{"compound": "RhCp(CO)2 adsorbed on Rh(211) precovered with 11.2 H per nm²", "system": "1.78 nm² surface supercell", "method": "RPBE//rev-vdW-DF2", "remark": "the same calculation in rev-vdW-DF2 missed its lab check on clean surfaces; an adsorbate's ring lies on the surface, and has nearly left its metal", "surface binding energy of the adsorbate, E_b (negative if bound) [eV]": -1.20}